compound & symmetry & system & theory & result \\
\hline
PtCo3Ge2 & P-6m2 & - & PBEsol & average DOS within approximately ±0.2 eV of the Fermi level 0.939 states/eV per atom; degree of spin polarisation around E_F -26.40 %; largest local magnetic moment (spin contribution) 0.552 μB \\
Hg4 Se2 Te3 Zn1 & C2/m & in the CdHg₄Se₂Te₃ lattice & r2SCAN & average DOS within approximately ±0.2 eV of the Fermi level 0.449 states/eV per atom \\